Calculated properties

formula  symmetry  system  method  result  measured
CsHSO4  P21  -  r²SCAN+rVV10  mass density 3.48 g/cm³; energy relative to the most stable decomposition products -16 meV atom⁻¹; cohesive energy of the solid 4.23 eV/atom  CsHSO4 (P21/c): density 3.352 g/cm³ (289 K)
ClF  P1  no spin  r²SCAN+rVV10  mass density 2.02 g/cm³; cohesive energy of the solid 1.52 eV/atom  -
TiO2  #164  -  r²SCAN+rVV10  mass density 3.84 g/cm³; cohesive energy of the solid 6.74 eV/atom  TiO2 (rutile, P42/mnm): cohesive energy 6.6 eV per atom; TiO2 (tetragonal): density 4.25 g/cm³ (theoretical (fully dense))
K2CoPd2S4  #69  -  r2SCAN  mass density 3.86 g/cm³; energy relative to the most stable decomposition products 21 meV atom⁻¹; cohesive energy of the solid 3.76 eV/atom  -
Zn3MnO4  #156  -  r²SCAN+U+rVV10  mass density 5.43 g/cm³; energy relative to the most stable decomposition products 14 meV atom⁻¹  -
PmHO  R-3m  -  r2SCAN  mass density 6.33 g/cm³; energy relative to the most stable decomposition products -36 meV atom⁻¹  -
V5Be2B4  #71  -  r2SCAN  mass density 5.11 g/cm³; energy relative to the most stable decomposition products 117 meV atom⁻¹; cohesive energy of the solid 5.68 eV/atom; density of states at the Fermi energy 0.43 per eV per atom  -
monoclinic CuF2  -  -  r2SCAN  mass density 4.90 g/cm³; energy relative to the most stable decomposition products -197 meV atom⁻¹; cohesive energy of the solid 3.72 eV/atom  density 4.85 g/cm³, cohesive energy 3.55 eV per atom (heats of formation)
NbSeBr3  #13  -  r2SCAN  mass density 4.48 g/cm³; energy relative to the most stable decomposition products -7 meV atom⁻¹; cohesive energy of the solid 3.59 eV/atom  -
ordered Cs0.5Li0.5Cl  #123  -  r2SCAN  mass density 2.46 g/cm³; energy relative to the most stable decomposition products 129 meV atom⁻¹; cohesive energy of the solid 3.26 eV/atom  -
BaMgTe2  #14  -  r²SCAN+rVV10  mass density 4.71 g/cm³; cohesive energy of the solid 3.79 eV/atom  -
SrEuF4  #123  -  r2SCAN  mass density 5.37 g/cm³; energy relative to the most stable decomposition products 0 meV atom⁻¹; cohesive energy of the solid 5.41 eV/atom  -
TiMnSn  #129  -  r2SCAN  mass density 6.58 g/cm³; cohesive energy of the solid 3.96 eV/atom; density of states at the Fermi energy 0.442 per eV per atom  -
NaTi2VO6  C2/m  -  r²SCAN+U  mass density 3.85 g/cm³; energy relative to the most stable decomposition products 24 meV atom⁻¹  -
TaP  #187  -  r2SCAN  mass density 11.15 g/cm³; cohesive energy of the solid 6.69 eV/atom; density of states at the Fermi energy 0.14 per eV per atom  TaP (I41md): density 11.1 g/cm³ (given as specific gravity)
Nb3Co2Ni4Ga3  #164  spin polarisation off  PBE  mass density 8.73 g/cm³; cohesive energy of the solid 5.14 eV/atom; density of states at the Fermi energy 0.86 per eV per atom  -
YNi2Al3  #191  -  PBE  mass density 4.97 g/cm³; energy relative to the most stable decomposition products 21 meV atom⁻¹; cohesive energy of the solid 4.64 eV/atom; density of states at the Fermi energy 0.51 per eV per atom  -
InAl3O6  Cm  -  r2SCAN  mass density 4.60 g/cm³; energy relative to the most stable decomposition products 76 meV atom⁻¹; cohesive energy of the solid 5.89 eV/atom  -
Au3SI  #160  -  rev-vdW-DF2  mass density 8.93 g/cm³; energy relative to the most stable decomposition products 108 meV atom⁻¹  -
LaAlF6  #166  -  PBEsol  mass density 5.09 g/cm³  -
2H-CsNiF3  -  -  r2SCAN  mass density 4.72 g/cm³; energy relative to the most stable decomposition products 5 meV atom⁻¹; cohesive energy of the solid 4.18 eV/atom  -
Fe5Rh2Ga  #119  -  r2SCAN  mass density 9.07 g/cm³; cohesive energy of the solid 4.86 eV/atom; density of states at the Fermi energy 0.422 per eV per atom  -
KAgSe  P4/nmm  -  PBEsol  mass density 4.99 g/cm³  density 4.84 g/cm³ (PbFCl type, X-ray density, X-ray diffraction)
FeHPO4  #4  -  r²SCAN+U+rVV10  mass density 3.54 g/cm³; energy relative to the most stable decomposition products 41 meV atom⁻¹  -